Calculated properties

[DFT (r2SCAN)] WSTe, sheet, two layers, parallel, S over W (remark: doubtful): ionization potential (IP) = 3.16 eV
[DFT (PBE)] cadmium scandium selenide (CdSc2Se4), atomically thin sheet: ionization potential (IP) = 5.42 eV
[hybrid DFT (HSE06)] WSe2 (tungsten(IV) selenide), atomically thin sheet, two layers, turned 180°, Se over W: ionization potential (IP) = 5.43 eV
[PBE+D3(BJ)] InGaSSe, atomically thin sheet, two layers, turned 180°, Se over In (remark: doubtful): ionization potential (IP) = 6.21 eV
[SCAN] Bi2S3, sheet, two layers, parallel, S over Bi: ionization potential (IP) = 6.40 eV
[PBE+D3(BJ)] indium gallium telluride (InGaTe2), atomically thin sheet, two layers, parallel, Te over a hollow (remark: doubtful): ionization potential (IP) = 4.81 eV
[rev-vdW-DF2] SnSSe, sheet, two layers, turned 180°, Se over S (remark: doubtful): ionization potential (IP) = 6.56 eV
[HSE06@PBE] Sb2SeTe2, sheet, two layers, parallel, Te over Te (remark: doubtful): ionization potential (IP) = 5.33 eV
[hybrid DFT (HSE06)] LuTlPI, atomically thin sheet, two layers, turned 180°, Tl over Lu (remark: doubtful: the run may have ended in a false, metastable or unconverged electronic or spin state): ionization potential (IP) = 6.18 eV
[PBE+D3(BJ)] Ga2TeSe, atomically thin sheet, two layers, turned 180°, Te over a hollow (remark: doubtful): ionization potential (IP) = 5.44 eV
[hybrid DFT (HSE06)] InSe (indium(II) selenide), atomically thin sheet, two layers, turned 180°, Se over In: ionization potential (IP) = 6.13 eV
[DFT (LDA)] MoSe2 (molybdenum(IV) selenide), atomically thin sheet, two layers, turned 180°, Se over a hollow: ionization potential (IP) = 5.37 eV